| compound | case | theory | remark | isotropic ¹H HFCC [MHz] | ¹H hyperfine coupling tensor principal component (smallest in magnitude) [MHz] | principal hyperfine parameter Aii of ¹H (second largest in magnitude) [MHz] | A_max(¹H) (hyperfine principal value of largest magnitude) [MHz] |
|---|---|---|---|---|---|---|---|
| amorphous mixed oxide of indium, gallium and zinc in the atomic proportions 4:2:3 | H atom (neighbours Ga at 1.69 Å (which has 4 O), In at 1.91 Å (3 O); nearest O at 2.60 and 2.64 Å) at an O vacancy holding one H (charge 0; as H on metal; the missing O was bonded to 2 In and 1 Zn; nearest metals Zn at 1.9 Å, In at 1.9 Å, In at 2.9 Å, In at 2.9 Å and Ga at 3.2 Å) | r2SCAN meta-GGA | not checked against measurements; a learned potential made the glass; this form is never the stable one in HSE06 | 153 | 147 | 149 | 162 |